Computed values

| Formula | Symmetry | System | Method | Seebeck coefficient S at T = 900 K and doping concentration 1e+18 cm⁻³ [uV/K] | Seebeck coefficient S at T = 900 K and doping concentration 1e+19 cm⁻³ [uV/K] | Seebeck coefficient S at T = 900 K and doping concentration 1e+20 cm⁻³ [uV/K] |
|---|---|---|---|---|---|---|
| orthorhombic zinc sulfate | Pnma | electrons in the conduction band | HSE06 with spin–orbit coupling | -539 | -342 | -159 |